Computed values

SrCaSiO4 (P21/m), Al substituting for Si, 1 in 4 by PBEsol+SOC -> net spin moment of the cell 1 μB, largest spin moment on one atom 0.492 μB, largest orbital moment on one atom, in size 0.001 μB
2H delafossite CuYO2, As at the O position, 1/16 substitution by GGA-PBEsol (remark: doubtful: the cell isn't fully relaxed) -> net spin moment of the cell 0.112 μB, largest spin moment on one atom 0.026 μB
CsTaP2O8 (C2/m), Ge substituting for P, 1 in 6 by GGA-PBEsol -> net spin moment of the cell 1 μB, largest spin moment on one atom 0.341 μB
LiCaAlN2 (P21/c), Ag substituting for Ca, 1 in 8 by GGA-PBEsol -> net spin moment of the cell 0.993 μB, largest spin moment on one atom 0.208 μB
Ga2Ca2O5 (#46), Co at the Ga position (4-fold site), 25% Co doping by GGA-PBEsol -> net spin moment of the cell 4 μB, largest spin moment on one atom 2.645 μB
ZnSnSb2 (I-42d), V substituting for Sn, 25% V by r2SCAN meta-GGA (remark: doubtful: the moment doesn't fit the electron count, so bands are partly filled on this k-mesh) -> net spin moment of the cell 2.107 μB, largest spin moment on one atom 2.172 μB
Li2B2S5 (#63), Sb at the S position (site 1 of 3), 1/30 substitution by TM -> net spin moment of the cell 1 μB, largest spin moment on one atom 0.294 μB
VTi2HfO8 (#8), neutral Ti vacancy (6-fold site), supercell size: 36 atoms by SOGGA11 -> net spin moment of the cell 1 μB, largest spin moment on one atom 0.665 μB